Computed values

Formula; Space group; Case; Theory; Remark; Result
TiTaNb2N4; P3m1; neutral N vacancy (next to 3 Ta and 3 Ti), under +1.5% of biaxial strain in the (0001) plane, 32-atom cell, from the pure elements; DFT-PBE; doubtful: it includes the strain energy of another functional's geometry; formation enthalpy 2.8 eV
Hf1 Se2 Te2 Zr1; Pm; 2D slab, thickness of 2 layers; PBE+D3(BJ); -; cleavage energy 0.5 J m-2
Al3 Ga1 O8 Pb2; P1; -; SevenNet-l3i5 (machine-learned potential); -; "transverse wave speed cT in a polycrystalline solid 2.492 km/s; θD from the mean sound velocity 334.8 K"
zinc-blende GaP; F-43m; neutral gallium-on-phosphorus antisite (Ga_P), 32-atom supercell, P-rich conditions; PBE+D3(BJ); -; formation enthalpy 3.5 eV
Cd1 Mg1 S4 Zn2 (11-20); P3m1; film 9.8 angstroms in thickness; DFT-PBEsol; -; "average distance from each atom to its closest neighbor 2.343 Å; film thickness (nucleus to nucleus) 8.622 Å; minimum atomic pair distance r_min 2.230 Å"
As1 Cd1 Pd5; P4/mmm; neutral palladium-on-cadmium antisite (Pd_Cd), vs. pure elements, 28 atoms/cell; DFT-PBE; -; formation enthalpy 1.2 eV
ordered AlP0.75As0.25; Amm2; -; PET-OMat-S (machine-learned potential); -; cell volume per atom 22 Å³/atom
Fe2CoPt3Ni2; Fmm2; -; DFT-PBEsol; -; theoretical bandgap energy 0.0 eV